formula & symmetry & case & theory & remark & surface formation energy [J/m2] \\
\hline
Nb$_{5}$Mo$_{4}$Al(101) & P4/mmm & 9.5 Å thick layer & HSE06 hybrid DFT & doubtful: it includes the strain energy of another functional's geometry & 3.08 \\